According to ωB97M-V/SMD//B3LYP-D4 with no outer waters and a literature proton hydration energy, the dissociation of aqueous [VO(OH)3] into H⁺ and [VO2(OH)2]⁻ (remark: this method missed its lab check; the method's mean absolute error on like measurements is 4.1 log units) has a dissociation constant (pKa, 25 °C) of 1.5 and a standard reaction Gibbs energy at 25 °C of 8.8 kJ mol⁻¹.